Simulation summary

| Formula | Symmetry | Case | Theory | Remark | Maximum atom-resolved spin moment [Bohr magnetons] |
|---|---|---|---|---|---|
| Ba2VO4 | I4/mmm | - | HSE06 | - | 0.843 |
| cubic V4SiS8 | F-43m, No. 216 | lattice fixed to that of V4SiSe8 | HSE06 | - | 1.154 |
| rhombohedral GdKTe2 | R-3m, No. 166 | uniaxial [0001] strain of +1.6% | r2SCAN0 | - | 6.856 |
| monoclinic MnAuO2 | C2/m, No. 12 | - | MS-PBEl | not the ground state | 3.740 |